At the DFT-r2SCAN level, the (100) face of Ag4 Au1 Pd1 (No. 12) (4.3-Å-thick slab) shows a DOS within ~0.2 eV of E<sub>F</sub> of 0.303 states/eV per atom. At the PET-OMat-S (machine-learned potential) level, InGa4P3NSb (Cm) shows a longitudinal sound speed in the polycrystalline material of 5.106 km s⁻¹, a polycrystalline shear wave velocity of 2.913 km s⁻¹ and a Θ<sub>D</sub> (elastic) of 348.0 K. At the optB88-vdW level, the (100) face of Ge2 La1 Ni1 Pd1 (No. 129) (6.3-Å-thick slab) (remark: doubtful: it includes the strain energy of another functional's geometry) shows a surface energy per unit area of 1.39 J m-2. According to DFT-HSE06, Ag1 Ir1 Mo1 W1 (No. 25) (remark: doubtful: it includes the strain energy of another functional's geometry) has an E<sub>form</sub> of 0.24 eV per atom. At the DFT-PBEsol level, the (100) face of Ga2 Mg1 Pt1 Sr1 (No. 44) (8.7-Å-thick slab) shows a work function φ of 3.66 eV. According to rVV10, Ni9 Sb1 Si2 (No. 123) has a DOS within ~0.4 eV of E<sub>F</sub> of 0.662 states/eV per atom, a Voigt–Reuss–Hill shear modulus of 84.74 GPa, a Hill-averaged Young's modulus of 221.1 GPa, a C<sub>11</sub> of 280.6 GPa, a C<sub>12</sub> of 141.2 GPa and a C<sub>13</sub> of 145.3 GPa. At the DFT-r2SCAN level, Hf3 Pd8 Pt4 Zr1 (No. 139) shows a DOS within ~0.4 eV of E<sub>F</sub> of 0.364 states/eV per atom and a mixing energy relative to HfPtPd<sub>2</sub> and ZrPtPd<sub>2</sub> in the P4/mmm structure of 0.936 meV atom⁻¹. At the DFT-PBEsol level, a substitutional Ga impurity at the Hg site in β-mercury tetraborate (1 out of 4) (remark: doubtful: two programs disagree under PBEsol) shows a maximum atom-resolved spin moment of 0.252 μ_B. According to PET-OMAD-S (machine-learned potential), Pt substituting for Ir in SrIr2Ge2 (I4/mmm) (1 in 10) has a ΔE<sub>sub</sub> of -0.23 eV. According to PET-OMat-S (machine-learned potential), a neutral Hg-site vacancy (site 2 of 6) in Cd1 Hg6 Te7 (No. 1) (vs. pure elements, 28 atoms/cell) has an E<sub>form</sub> of 1.46 eV. According to LAK, Ta5Pt3 (Cmmm) has a calculated bandgap of 0.00 eV. According to r²SCAN+D3(BJ), a substitutional Ti impurity at the Y site in O1 Sc6 Y2 (No. 225) (1 out of 8) has a ΔE<sub>sub</sub> of 0.18 eV.